{"compound": "diamond (carbon)", "system": "erbium substitutional, defects of charge -1 at 1×10²⁰ cm⁻³, 300 K, single-mode relaxation time approximation, no scattering by free electrons or holes", "method": "r2SCAN + T-matrix and Boltzmann transport", "remark": "this method missed its lab check on dopants that give free carriers", "phonon frequency (below which 50% of the heat is carried) [THz]": 13, "phonon mean free path (below which 50% of the heat is carried) [nm]": 100}
{"compound": "4H-carborundum", "system": "iron-on-carbon substitution, 4H, C k site, neutral charge state, off-site Fe (interstitial–vacancy-like), defect concentration 1×10²⁰ cm⁻³, 300 K, RTA", "method": "r2SCAN + T-matrix and Boltzmann transport", "remark": "this method missed its lab check", "phonon frequency (below which 50% of the heat is carried) [THz]": 2.4, "phonon mean free path (below which 50% of the heat is carried) [nm]": 2000}
{"compound": "zinc-blende GaAs", "space_group": "F-43m", "system": "Gd on Ga's site, neutral, 1e20 defects/cm³, 300 K, relaxation-time approximation", "method": "r2SCAN + T-matrix and Boltzmann transport", "remark": "this method missed its lab check", "phonon frequency (below which 50% of the heat is carried) [THz]": 2.3, "phonon mean free path (below which 50% of the heat is carried) [nm]": 78}
{"compound": "wurtzite GaN", "space_group": "P63mc", "system": "Mn on Ga's site, neutral, 4 unpaired electrons, 1e20 defects/cm³, 300 K, relaxation-time approximation", "method": "HSE06 (partly with r2SCAN force constants) + T-matrix and Boltzmann transport", "remark": "the same calculation in r2SCAN missed its lab check; leaves out scattering by the defect's spin or reorientation; from a small supercell, whose images affect the defect strongly", "phonon frequency (below which 50% of the heat is carried) [THz]": 3.0, "phonon mean free path (below which 50% of the heat is carried) [nm]": 120}
{"compound": "InP (indium monophosphide)", "system": "lithium-on-indium substitution, defects of charge -2 at 1×10²⁰ cm⁻³, 300 K, single-mode relaxation time approximation, no scattering by free electrons or holes", "method": "PBEsol (partly with r2SCAN force constants) + T-matrix and Boltzmann transport", "remark": "the same calculation in r2SCAN missed its lab check on dopants that give free carriers; the defect's scattering is probably a little low; the change in the bonds probably reaches beyond the atoms calculated", "phonon frequency (below which 50% of the heat is carried) [THz]": 0.95, "phonon mean free path (below which 50% of the heat is carried) [nm]": 440}
{"compound": "β-gallium sesquioxide", "system": "nitrogen-on-oxygen substitution, O site (CN = 3, 2 tetrahedral Ga neighbors), Q = -1, w/o free-carrier scattering, defect conc. 1E20/cm3, temp. 300 K, relaxation-time approx.", "method": "r2SCAN + T-matrix and Boltzmann transport", "remark": "this method missed its lab check on dopants that give free carriers; the defect's scattering is probably a little low", "phonon frequency (below which 50% of the heat is carried) [THz]": 2.3, "phonon mean free path (below which 50% of the heat is carried) [nm]": 84}
{"compound": "rhombohedral ZnInGaO4 (IGZO)", "space_group": "R3m, no. 160", "system": "nitrogen-on-oxygen substitution, ordered model, (3 Ga + 1 Zn)-coordinated O site, neutral, 1 unpaired electron, 1e20 defects/cm³, 300 K, relaxation-time approximation", "method": "PBEsol (partly with r2SCAN force constants) + T-matrix and Boltzmann transport", "remark": "the same calculation in r2SCAN missed its lab check; leaves out scattering by the defect's spin or reorientation; the real, disordered material conducts heat much less well", "phonon frequency (below which 50% of the heat is carried) [THz]": 1.6, "phonon mean free path (below which 50% of the heat is carried) [nm]": 190}
{"compound": "AlN (aluminium nitride)", "system": "iron-on-aluminum substitution, neutral defect with 5 unpaired electrons, concentration 1 × 10²⁰ cm⁻³, T = 300 K, RTA", "method": "PBEsol (partly with r2SCAN force constants) + T-matrix and Boltzmann transport", "remark": "the same calculation in r2SCAN missed its lab check; leaves out scattering by the defect's spin or reorientation", "phonon frequency (below which 50% of the heat is carried) [THz]": 3.5, "phonon mean free path (below which 50% of the heat is carried) [nm]": 450}
{"compound": "α-aluminum(III) oxide", "space_group": "R-3c, no. 167", "system": "gallium-on-aluminum substitution, charge state -2, off-center Ga, free-carrier scattering neglected, defect concentration 1×10²⁰ cm⁻³, 300 K, RTA", "method": "PBEsol (partly with r2SCAN force constants) + T-matrix and Boltzmann transport", "remark": "the same calculation in r2SCAN missed its lab check on dopants that give free carriers; the defect's scattering is probably a little low; may not be converged in the phonon mesh", "phonon frequency (below which 50% of the heat is carried) [THz]": 4.2, "phonon mean free path (below which 50% of the heat is carried) [nm]": 38}
{"compound": "zinc blende aluminum monophosphide", "system": "silicon-on-aluminum substitution, defects of charge +1 at 1×10²⁰ cm⁻³, 300 K, single-mode relaxation time approximation, no scattering by free electrons or holes", "method": "r2SCAN + T-matrix and Boltzmann transport", "remark": "this method missed its lab check on dopants that give free carriers; the defect's scattering is probably a little low", "phonon frequency (below which 50% of the heat is carried) [THz]": 2.9, "phonon mean free path (below which 50% of the heat is carried) [nm]": 220}
{"compound": "β-trisilicon tetranitride", "space_group": "P6_3/m, no. 176", "system": "carbon-on-silicon substitution, charge state 0, defect concentration 1×10²⁰ cm⁻³, T = 300 K, within the RTA", "method": "HSE06 (partly with r2SCAN force constants) + T-matrix and Boltzmann transport", "remark": "the same calculation in r2SCAN missed its lab check; this method makes the pure crystal's conductivity far too high", "phonon frequency (below which 50% of the heat is carried) [THz]": 4.2, "phonon mean free path (below which 50% of the heat is carried) [nm]": 310}
{"compound": "MgO (magnesium monoxide)", "system": "barium-on-magnesium substitution, charge state 0, defect concentration 1×10²⁰ cm⁻³, T = 300 K, within the RTA", "method": "r2SCAN + T-matrix and Boltzmann transport", "remark": "this method missed its lab check", "phonon frequency (below which 50% of the heat is carried) [THz]": 6.3, "phonon mean free path (below which 50% of the heat is carried) [nm]": 20}